Simulation summary

compound & space group & case & experimental value & theory & shear elastic modulus [GPa] & E [GPa] \\
\hline
orthorhombic tantalum dioxychloride (TaO₂Cl) & Cmmm & - & - & r2SCAN+rVV10 & 24 & 62 \\
orthorhombic EuIrGe & Pnma & - & - & r2SCAN meta-GGA & 43 & 114 \\
CaCu(CO3)2 & P21/c & - & - & r2SCAN meta-GGA & 39 & 102 \\
tetragonal MgNiSi & P4₁22 & no spin & - & r2SCAN meta-GGA & 78 & 194 \\
tetragonal Nb₂Os₅SnB₂ & P4/mbm & - & - & DFT (PBE) & 138 & 357 \\
orthorhombic W₂CrB₆ & Cmcm & no spin & - & DFT (PBE) & 240 & 566 \\
tetragonal Pa₂N₂Po & I4/mmm & - & - & r2SCAN meta-GGA & 53 & 132 \\
calcite-type iron borate & - & - & shear modulus 115.1 GPa (trigonal, 298 K, Hill average from measured single-crystal stiffnesses, Brillouin scattering) & r2SCAN meta-GGA & 102 & 260 \\